With LAK, we obtain for Sn3S5Te in P31m (remark: doubtful: it includes the strain energy of another functional's geometry) a formation energy of -0.40 eV atom⁻¹.

With DFT (r2SCAN), we obtain for La6Co2Pd in P-31m a formation energy of -0.14 eV atom⁻¹.